First-principles data

We ran r²SCAN+rVV10 with HSE06 band edges on R-3m RbTbSe2(10-14) on F-43m InSb(110) (remark: 4f levels left out) and found that its VBO (RbTbSe₂ − InSb) is -1.15 eV and its CBO (RbTbSe₂ − InSb) is 1.30 eV. We ran r²SCAN+rVV10 with HSE06 band edges on the Ba₂CaWO₆(110) [I4/m]/SrS(100) [Fm-3m] interface and found that its VBO (Ba₂CaWO₆ − SrS) is -2.07 eV and its CBO (Ba₂CaWO₆ − SrS) is -1.24 eV. When the TiO₂(112) [I4₁/amd]/Lu₂WO₆(100) [P2/c] interface is calculated with r²SCAN+rVV10 with HSE06 band edges, the VBO (TiO₂ − Lu₂WO₆) is 0.273 eV and the CBO (TiO₂ − Lu₂WO₆) is -0.876 eV. When the CaO(100) [Fm-3m]/CdSiAs₂(110) [I-42d] interface is calculated with r²SCAN+rVV10 with HSE06 band edges, the VBO (CaO − CdSiAs₂) is -1.28 eV and the CBO (CaO − CdSiAs₂) is 2.58 eV. When the CdSe(100) [F-43m]/GeO₂(100) [P4₂/mnm] interface, fit 2 is calculated with r²SCAN+rVV10 with HSE06 band edges, the VBO (CdSe − GeO₂) is 3.53 eV and the CBO (CdSe − GeO₂) is 1.17 eV. We ran r²SCAN+rVV10 with HSE06 band edges on the CsCuO(010) [Cmcm]/BaMg₂As₂(0001) [P-3m1] interface, fit 2 and found that its VBO (CsCuO − BaMg₂As₂) is -1.25 eV and its CBO (CsCuO − BaMg₂As₂) is -0.637 eV. When Pnma SrSnO3(010) on F-43m BN(100) is calculated with r²SCAN+rVV10 with HSE06 band edges, the VBO (SrSnO₃ − BN) is -1.59 eV and the CBO (SrSnO₃ − BN) is -3.81 eV. When the Ba₂ZnAs₂(010) [Ibam]/ZrO₂(111) [Fm-3m] interface is calculated with r²SCAN+rVV10 with HSE06 band edges, the VBO (Ba₂ZnAs₂ − ZrO₂) is 3.27 eV and the CBO (Ba₂ZnAs₂ − ZrO₂) is -0.609 eV. We ran r²SCAN+rVV10 with HSE06 band edges on the Rb₂CaH₄(001) [I4/mmm]/SrSe(100) [Fm-3m] interface and found that its VBO (Rb₂CaH₄ − SrSe) is -1.14 eV and its CBO (Rb₂CaH₄ − SrSe) is 0.351 eV. When the WO₃(001) [P4/nmm]/SrCN₂(01-12) [R-3m] interface is calculated with r²SCAN+rVV10 with HSE06 band edges, the VBO (WO₃ − SrCN₂) is -1.80 eV and the CBO (WO₃ − SrCN₂) is -4.55 eV. We ran r²SCAN+rVV10 with HSE06 band edges on I-42d ZnSnAs2(110) on C2/m SrBi2O4(100) and found that its VBO (ZnSnAs₂ − SrBi₂O₄) is 2.06 eV and its CBO (ZnSnAs₂ − SrBi₂O₄) is -0.831 eV. When the PrOI(001) [P4/nmm]/RbNdS₂(10-14) [R-3m] interface is calculated with r²SCAN+rVV10 with HSE06 band edges (remark: 4f levels left out), the VBO (PrOI − RbNdS₂) is -1.51 eV and the CBO (PrOI − RbNdS₂) is -0.262 eV. When the AlNbO₄(001) [C2/m]/MoSe₂(0001) [P6₃/mmc] interface is calculated with r²SCAN+rVV10 with HSE06 band edges, the VBO (AlNbO₄ − MoSe₂) is -2.79 eV and the CBO (AlNbO₄ − MoSe₂) is 0.920 eV. We ran r²SCAN+rVV10 with HSE06 band edges on the CaNb₂O₆(010) [Pbcn]/GaP(110) [F-43m] interface and found that its VBO (CaNb₂O₆ − GaP) is -3.72 eV and its CBO (CaNb₂O₆ − GaP) is -0.648 eV. We ran r²SCAN+rVV10 with HSE06 band edges on the CaF₂(111) [Fm-3m]/WS₂(0001) [P6₃/mmc] interface and found that its VBO (CaF₂ − WS₂) is -4.46 eV and its CBO (CaF₂ − WS₂) is 3.53 eV. We ran r²SCAN+rVV10 with HSE06 band edges on R-3m RbLuS2(0001) on P63/mmc MoTe2(0001) and found that its VBO (RbLuS₂ − MoTe₂) is 0.746 eV and its CBO (RbLuS₂ − MoTe₂) is 2.77 eV. We ran r²SCAN+rVV10 with HSE06 band edges on the Sr₃Sn₂O₇(100) [Cmcm]/SrTiO₃(110) [Pm-3m] interface, fit 3 and found that its VBO (Sr₃Sn₂O₇ − SrTiO₃) is -0.858 eV and its CBO (Sr₃Sn₂O₇ − SrTiO₃) is -0.0635 eV. We ran r²SCAN+rVV10 with HSE06 band edges on the Cu₃AsS₄(110) [Pmn2₁]/SnO₂(100) [P4₂/mnm] interface and found that its VBO (Cu₃AsS₄ − SnO₂) is 2.84 eV and its CBO (Cu₃AsS₄ − SnO₂) is 0.959 eV. When the La₂O₃(0001) [P-3m1]/HgCdO₂(11-1) [C2/m] interface is calculated with r²SCAN+rVV10 with HSE06 band edges, the VBO (La₂O₃ − HgCdO₂) is -0.101 eV and the CBO (La₂O₃ − HgCdO₂) is 3.32 eV. We ran r²SCAN+rVV10 with HSE06 band edges on F-43m TiNiSn(100) on Fd-3m ZnGa2O4(100), fit 2 and found that its VBO (TiNiSn − ZnGa₂O₄) is 3.75 eV and its CBO (TiNiSn − ZnGa₂O₄) is -0.0696 eV. We ran r²SCAN+rVV10 with HSE06 band edges on the Si₃N₄(10-10) [P31c]/Ca₄Sb₂O(001) [I4/mmm] interface and found that its VBO (Si₃N₄ − Ca₄Sb₂O) is -2.36 eV and its CBO (Si₃N₄ − Ca₄Sb₂O) is 2.42 eV. We ran r²SCAN+rVV10 with HSE06 band edges on P-4m2 AlInP2(100) [zincblende (110)] on Pnma Ca3AsN(001), fit 2 and found that its VBO (AlInP₂ − Ca₃AsN) is 0.229 eV and its CBO (AlInP₂ − Ca₃AsN) is 0.785 eV. When the ZrO₂(001) [P4₂/nmc]/FeAs₂(010) [Pnnm] interface, fit 2 is calculated with r²SCAN+rVV10 with HSE06 band edges, the VBO (ZrO₂ − FeAs₂) is -3.61 eV and the CBO (ZrO₂ − FeAs₂) is 0.760 eV. We ran r²SCAN+rVV10 with HSE06 band edges on the AgCu₂PS₄(010) [Pmn2₁]/CuAlS₂(101) [I-42d] interface and found that its VBO (AgCu₂PS₄ − CuAlS₂) is 0.0828 eV and its CBO (AgCu₂PS₄ − CuAlS₂) is -0.559 eV.